* tetragonal ZrVAl₆ intermetallic (P4/mmm, tetragonal): DFT (r2SCAN) Zr 4d electron count per atom (filled states) 3.6, DOS-weighted average of E − E_F over occupied Zr 4d states -2.00 eV, V 3d electron count per atom (filled states) 4.1, DOS-weighted average of E − E_F over occupied V 3d states -1.40 eV, Al 3p electron count per atom (filled states) 2.1, DOS-weighted average of E − E_F over occupied Al 3p states -3.60 eV
* tetragonal BaSrCa₂Ni intermetallic (P4/mmm, tetragonal): DFT (r2SCAN) Ba 5p electron count per atom (filled states) 6.0, DOS-weighted average of E − E_F over occupied Ba 5p states -13.89 eV, Ni 3d electron count per atom (filled states) 9.2, DOS-weighted average of E − E_F over occupied Ni 3d states -1.40 eV
* monoclinic Zn₂MnWO₆ (zinc manganese tungsten oxide) (P2₁/c, monoclinic): r2SCAN+U Zn 3d electron count per atom (filled states) 9.9, DOS-weighted average of E − E_VBM over occupied Zn 3d states -5.76 eV, Mn 3d electron count per atom (filled states) 5.1, DOS-weighted average of E − E_VBM over occupied Mn 3d states -2.64 eV, W 5d electron count per atom (filled states) 3.0, DOS-weighted average of E − E_VBM over occupied W 5d states -5.65 eV
* MgCrTeO6 (P-31c): DFT (r2SCAN) Cr 3d electron count per atom (filled states) 3.9, DOS-weighted average of E − E_F over occupied Cr 3d states -2.76 eV, Te 5s electron count per atom (filled states) 0.7, DOS-weighted average of E − E_F over occupied Te 5s states -10.29 eV, Te 5p electron count per atom (filled states) 1.2, DOS-weighted average of E − E_F over occupied Te 5p states -6.33 eV
* tetragonal Ca₂MgZn₄Si₃ (calcium magnesium zinc silicide) (P4̄m2, tetragonal): DFT (r2SCAN) Zn 3d electron count per atom (filled states) 10, DOS-weighted average of E − E_F over occupied Zn 3d states -7.86 eV, Si 3p electron count per atom (filled states) 4.1, DOS-weighted average of E − E_F over occupied Si 3p states -3.01 eV
* monoclinic Li₄ThSe₄ (lithium thorium selenide) (C2/m, monoclinic): DFT (r2SCAN) Th 6d electron count per atom (filled states) 2.4, Th 5f electron count per atom (filled states) 0.7, DOS-weighted average of E − E_VBM over occupied Th 5f states -0.89 eV, Se 4p electron count per atom (filled states) 4.9, DOS-weighted average of E − E_VBM over occupied Se 4p states -1.38 eV
* BaCaNiZn (R3m): r2SCAN+rVV10 Ba 5p electron count per atom (filled states) 6.0, DOS-weighted average of E − E_F over occupied Ba 5p states -14.24 eV, Ni 3d electron count per atom (filled states) 9.2, DOS-weighted average of E − E_F over occupied Ni 3d states -1.61 eV, Zn 3d electron count per atom (filled states) 10, DOS-weighted average of E − E_F over occupied Zn 3d states -7.45 eV
* double perovskite NaGdMgWO₆: DFT (r2SCAN) Gd 5d electron count per atom (filled states) 1.2, DOS-weighted average of E − E_VBM over occupied Gd 5d states -2.45 eV, Gd 4f electron count per atom (filled states) 7.1, DOS-weighted average of E − E_VBM over occupied Gd 4f states -2.02 eV, W 5d electron count per atom (filled states) 3.0, DOS-weighted average of E − E_VBM over occupied W 5d states -4.13 eV
* tetragonal Y₂Rh₅CuSi₂ (yttrium rhodium copper silicide) (P4/mbm, tetragonal): DFT (r2SCAN) Y 4d electron count per atom (filled states) 2.0, DOS-weighted average of E − E_F over occupied Y 4d states -3.10 eV, Rh 4d electron count per atom (filled states) 8.4, DOS-weighted average of E − E_F over occupied Rh 4d states -2.73 eV, Cu 3d electron count per atom (filled states) 9.7, DOS-weighted average of E − E_F over occupied Cu 3d states -2.15 eV
* Ca3V2O8 (R-3m): DFT (r2SCAN) V 3d electron count per atom (filled states) 3.0, DOS-weighted average of E − E_VBM over occupied V 3d states -3.03 eV, O 2p electron count per atom (filled states) 5.0, DOS-weighted average of E − E_VBM over occupied O 2p states -1.92 eV
* orthorhombic CsTlCaF₆ (cesium thallium calcium fluoride) (Imma, orthorhombic): DFT (r2SCAN) Cs 5p electron count per atom (filled states) 6.0, DOS-weighted average of E − E_VBM over occupied Cs 5p states -5.04 eV, Tl 6s electron count per atom (filled states) 0.6, DOS-weighted average of E − E_VBM over occupied Tl 6s states -4.50 eV, Tl 6p electron count per atom (filled states) 0.5, DOS-weighted average of E − E_VBM over occupied Tl 6p states -2.32 eV
* La4RuSn2 (C2/m): DFT (r2SCAN) Sn 5s electron count per atom (filled states) 1.4, DOS-weighted average of E − E_F over occupied Sn 5s states -7.11 eV, Sn 5p electron count per atom (filled states) 2.9, DOS-weighted average of E − E_F over occupied Sn 5p states -1.79 eV
* tetragonal SrMg₉Ag₂ intermetallic (I4₁/amd, tetragonal): DFT (r2SCAN) Ag 4d electron count per atom (filled states) 9.9, DOS-weighted average of E − E_F over occupied Ag 4d states -5.21 eV
* Hf2FeCo2IrAl2 (P-4m2): DFT (r2SCAN) Ir 5d electron count per atom (filled states) 8.0, DOS-weighted average of E − E_F over occupied Ir 5d states -3.34 eV, Al 3p electron count per atom (filled states) 2.4, DOS-weighted average of E − E_F over occupied Al 3p states -3.38 eV
* orthorhombic Ni₅RuZn₆ intermetallic (Cmmm, orthorhombic): DFT (r2SCAN) Ni 3d electron count per atom (filled states) 9.1, DOS-weighted average of E − E_F over occupied Ni 3d states -1.73 eV, Ru 4d electron count per atom (filled states) 8.0, DOS-weighted average of E − E_F over occupied Ru 4d states -2.07 eV, Zn 3d electron count per atom (filled states) 10, DOS-weighted average of E − E_F over occupied Zn 3d states -7.31 eV
* tetragonal LaMgAuSi₂ (lanthanum magnesium gold silicide) (I4̄m2, tetragonal): DFT (r2SCAN) La 5d electron count per atom (filled states) 2.4, DOS-weighted average of E − E_F over occupied La 5d states -3.04 eV, La 4f electron count per atom (filled states) 0.2, DOS-weighted average of E − E_F over occupied La 4f states -1.90 eV, Au 5d electron count per atom (filled states) 9.6, DOS-weighted average of E − E_F over occupied Au 5d states -5.81 eV